DFT results

| compound | symmetry | method | min. NN distance for Al [Å] |
|---|---|---|---|
| AlNbO4 | P2/c | r²SCAN | 1.878 |